First-principles data

r2SCAN+rVV10 run on K2Ba5Mg4Mn8As12 [I4/mmm] finished: ΔEf = -0.97 eV per atom
r²SCAN run on trinickel boride [Pnma] finished: ΔEf = -0.24 eV per atom; vs expt.: formation enthalpy -88.9 kJ/mol, or -0.23 eV/atom (orthorhombic, 298 K)
r²SCAN run on Cu7Zr16N16Se12 [Pm] finished: ΔEf = -1.48 eV per atom
r2SCAN+rVV10 run on Au2SiS3 [Cmce] finished: ΔEf = -0.32 eV per atom
HSEsol run on Al31Sn16SbTe16 [P2] finished: ΔEf = -0.14 eV per atom
r²SCAN run on RbBaHf6N9 [Imm2] finished: ΔEf = -1.67 eV per atom
r2SCAN+rVV10 run on Mo2Se3S4 [C2] finished: ΔEf = -0.63 eV per atom
r²SCAN run on Ag2Hg2SiSeS4 [P21], spin polarisation off finished: ΔEf = -0.36 eV per atom
r²SCAN run on Y2Ge3S3Br3 [P-31m] finished: ΔEf = -1.38 eV per atom
r²SCAN run on MgTi4C2N3 [Immm] finished: ΔEf = -1.40 eV per atom
r²SCAN run on W2ReFeB3 [Cmcm] finished: ΔEf = -0.31 eV per atom
r²SCAN run on Y3ScTi4O14 [C2/c] finished: ΔEf = -3.61 eV per atom